DFT results

MnNiGa intermetallic (P63/mmc) by DFT (r2SCAN) -> net magnetic moment μ 1.31 Bohr magnetons per atom
CrS2 (Pa-3) by hybrid DFT (HSE06) -> net magnetic moment μ 0.67 Bohr magnetons per atom
VHf3CN3 (Pmmm) by DFT-PBEsol (remark: doubtful) -> net magnetic moment μ 0.19 Bohr magnetons per atom
spinel nickel germanate, +1% biaxial strain in the (001) plane by DFT (r2SCAN) -> net magnetic moment μ 0.57 Bohr magnetons per atom
YNi2Al3 (P6/mmm), on the lattice of YPd2Al3 by TPSS -> net magnetic moment μ 0.00 Bohr magnetons per atom
Ga2MnS2O2 (C2) by M05-2X (remark: not the ground state) -> net magnetic moment μ 0.71 Bohr magnetons per atom
TiCrSi3C5 (P3m1), -0.5% biaxial strain in the (0001) plane by r2SCANh -> net magnetic moment μ 0.20 Bohr magnetons per atom
NbNi3 intermetallic (Pm-3m) by AM05 -> net magnetic moment μ 0.07 Bohr magnetons per atom
Gd2CN2O2 (P-3m1) by DFT-PBEsol -> net magnetic moment μ 2.00 Bohr magnetons per atom
gadolinium scandium indium oxide Gd2ScInO (P4/mmm) by hybrid DFT (HSE06) (remark: not the ground state) -> net magnetic moment μ 3.16 Bohr magnetons per atom
Mn2PtSn intermetallic (F-43m) by hybrid DFT (HSE06) (remark: not the ground state) -> net magnetic moment μ 2.32 Bohr magnetons per atom
La4CoIr3Ge4 (I-42m) by hybrid DFT (HSE06) -> net magnetic moment μ 0.11 Bohr magnetons per atom